DFT results

| formula | symmetry | theory | result |
|---|---|---|---|
| TiMo | Pm$\bar{3}$m, no. 221 | PET-OMAD-S (machine-learned potential) | shear modulus (Hill average) 17.51 GPa; Young's modulus (Hill average) 50.69 GPa; elastic constant C11 211.4 GPa; elastic constant C12 135.7 GPa; elastic constant C44 9.84 GPa; Poisson's ratio (Hill average) 0.448 |
| GaAl2NSb2 | Cm | PET-MAD-S 1.6 (machine-learned potential) | shear modulus (Hill average) 36.92 GPa; Young's modulus (Hill average) 94.23 GPa; Poisson's ratio (Hill average) 0.276; longitudinal speed of sound in a polycrystal 4.886 km/s; transverse speed of sound in a polycrystal 2.718 km/s; elastic Debye temperature 326.1 K |